Task: estimate the PBEsol ΔSCF on r²SCAN+rVV10 geometries result for a surface Ta atom (bonded to 5 N, and to N of the adsorbate; 0.5 Å below the adsorbate-free surface's top heavy atom; one of 3 alike) beside intact adsorbed ZrCp(NMe2)3 on distorted cubic TaN(100) without adsorbates (coverage 0.65 per nm²) (remark: its lab check passed, but had no case like this; the thin slab distorts; the surface is metastable, as it has a lower form; the slab is probably too thin, so it may be 0.4 eV off; its calibration, in a metal, may not carry over).
Answer: Ta 4f7/2 binding energy (referenced to the Fermi level, calibrated to one measured line) 23.75 eV